First-principles data

Task: estimate the r²SCAN result for an O atom (neighbours Ga at 1.82 Å (which has 3 O), Zn at 1.96 Å (4 O), In at 2.06 Å (4 O); 2.75 Å from the defect) at an O vacancy holding one H (charge 0; as H on metal; the missing O was bonded to 2 In and 1 Ga; nearest metals Ga at 1.8 Å, In at 2.2 Å, In at 2.4 Å, Ga at 3.3 Å and Zn at 3.3 Å) in amorphous InGaZnO4 of low density (4.75 g/cm³) (remark: a learned potential made the glass; it may ionize in a larger cell; this form is never the stable one in HSE06).
Answer: l = 0 component of the spin population in the atom's PAW augmentation sphere 0.007 electrons and np↑ − np↓ within the atomic PAW sphere 0.026 electrons